Simulation summary

P63/mmc V2AlC (0001)/P42/nmc ZrO2 (001) contact; r2SCAN+rVV10 with HSE06 band edges (remark: this method failed a lab check: a barrier's change between two metals on one substrate); n-SBH: 0.839 eV; p-SBH: 4.85 eV
AuGa2/BeTe (110) interface; r2SCAN with HSE06 band edges (remark: this method failed a lab check: a barrier's change between two contacts on one III–V crystal; this method failed a lab check: a barrier's change between two nitrides or other such compounds on Si or Ge); n-SBH: 1.42 eV; p-SBH: 0.988 eV
Mg (10-10)–MoS2 monolayer interface; r2SCAN+rVV10 with HSE06 band edges (remark: this method failed a lab check: a barrier's change between two contacts, against spectra); n-SBH: 0.363 eV; p-SBH: 1.72 eV
Im-3m Fe (110)/P3221 SiO2 (01-11) contact; r2SCAN+rVV10 with HSE06 band edges (remark: this method failed a lab check: a barrier's change between two metals on one substrate); n-SBH: 3.26 eV; p-SBH: 4.60 eV
HfN on Ge(001); r2SCAN with HSE06 band edges (remark: this method failed a lab check: a barrier's change between two nitrides or other such compounds on Si or Ge); n-SBH: 0.543 eV; p-SBH: 0.110 eV
P4/mmm CoPt (001)/P-3m1 ZrS2 (0001) contact; r2SCAN+rVV10 with HSE06 band edges (remark: this method failed a lab check: a barrier's change between two metals on one substrate); n-SBH: 0.204 eV; p-SBH: 1.47 eV
Fm-3m Al (100)/Imma Zn2SnO4 (001) [spinel (100)] contact; r2SCAN+rVV10 with HSE06 band edges (remark: this method failed a lab check: a barrier's change between two metals on one substrate); n-SBH: -0.0522 eV; p-SBH: 2.87 eV
Fm-3m TaN (100)/Pnma CaTiO3 (001) contact; r2SCAN+rVV10 with HSE06 band edges (remark: this method failed a lab check: a barrier's change between two metals on one substrate); n-SBH: 0.228 eV; p-SBH: 3.70 eV
Fm-3m DyH2 (111)/P63mc GaN (0001)A contact; r2SCAN+rVV10 with HSE06 band edges (remark: this method failed a lab check: a barrier's change between two metals on one substrate; 4f levels left out); n-SBH: 1.12 eV; p-SBH: 2.08 eV
ZrGe2/CdSe (10-10) interface; r2SCAN with HSE06 band edges (remark: this method failed a lab check: a barrier's change between two contacts on one III–V crystal; this method failed a lab check: a barrier's change between two nitrides or other such compounds on Si or Ge); n-SBH: 0.189 eV; p-SBH: 1.23 eV
Ti/GaP (001) interface; r2SCAN with HSE06 band edges (remark: this method failed a lab check: a barrier's change between two contacts on one III–V crystal; this method failed a lab check: a barrier's change between two nitrides or other such compounds on Si or Ge); n-SBH: 1.06 eV; p-SBH: 1.18 eV; vs experiment: Ti on GaP: Schottky barrier for electrons 1.12 eV (300 K, n-type), Schottky barrier for holes 1.03 eV ((110) face, laterally homogeneous, image-force corrected, I/V)
Fm-3m Al (111)/R-3c Fe2O3 (0001) contact; r2SCAN+rVV10 with HSE06 band edges (remark: this method failed a lab check: a barrier's change between two metals on one substrate); n-SBH: 1.05 eV; p-SBH: 2.40 eV
Cmce Ga (001)/P63/mmc BN (0001) contact; r2SCAN+rVV10 with HSE06 band edges (remark: this method failed a lab check: a barrier's change between two metals on one substrate); n-SBH: 2.61 eV; p-SBH: 2.91 eV
P4/mmm MnAl (201)/F-43m ZnS (110) contact; r2SCAN+rVV10 with HSE06 band edges (remark: this method failed a lab check: a barrier's change between two metals on one substrate); n-SBH: 1.05 eV; p-SBH: 2.35 eV
Pnnm NiSb2(110) on Fm-3m Ba2MgWO6(110); r2SCAN+rVV10 with HSE06 band edges (remark: this method failed a lab check: a barrier's change between two metals on one substrate); n-SBH: 1.16 eV; p-SBH: 3.13 eV
LuSi/Si (111) interface; r2SCAN with HSE06 band edges; n-SBH: 0.405 eV; p-SBH: 0.714 eV
Fm-3m YP (100)/Pm-3m BaSnO3 (100) contact; r2SCAN+rVV10 with HSE06 band edges (remark: this method failed a lab check: a barrier's change between two metals on one substrate); n-SBH: -0.489 eV; p-SBH: 3.07 eV
P21/m MoTe2 (001)/Fm-3m NaCl (110) contact; r2SCAN+rVV10 with HSE06 band edges (remark: this method failed a lab check: a barrier's change between two metals on one substrate); n-SBH: 3.72 eV; p-SBH: 2.97 eV
P63/mcm Hf5Ge3 (0001)/F-43m ZnSe (111)B contact, fit 3; r2SCAN+rVV10 with HSE06 band edges (remark: this method failed a lab check: a barrier's change between two metals on one substrate); n-SBH: 0.853 eV; p-SBH: 1.49 eV
Cmcm YGe (010)/Pm-3m KZnF3 (110) contact; r2SCAN+rVV10 with HSE06 band edges (remark: this method failed a lab check: a barrier's change between two metals on one substrate); n-SBH: 1.68 eV; p-SBH: 4.69 eV
Fm-3m NiSi2 (111)/P63mc BeO (11-20) contact; r2SCAN+rVV10 with HSE06 band edges (remark: this method failed a lab check: a barrier's change between two metals on one substrate); n-SBH: 4.66 eV; p-SBH: 4.94 eV
WSi2/CdSe (000-1) interface; r2SCAN with HSE06 band edges (remark: this method failed a lab check: a barrier's change between two contacts on one III–V crystal; this method failed a lab check: a barrier's change between two nitrides or other such compounds on Si or Ge); n-SBH: -0.116 eV; p-SBH: 1.53 eV
P63/mmc Ti3Al(0001) on Fm-3m NaBr(100); r2SCAN+rVV10 with HSE06 band edges (remark: this method failed a lab check: a barrier's change between two metals on one substrate); n-SBH: 0.883 eV; p-SBH: 4.45 eV
Mo/ZnS (001) interface; r2SCAN with HSE06 band edges (remark: this method failed a lab check: a barrier's change between two contacts on one III–V crystal; this method failed a lab check: a barrier's change between two nitrides or other such compounds on Si or Ge); n-SBH: 1.14 eV; p-SBH: 2.22 eV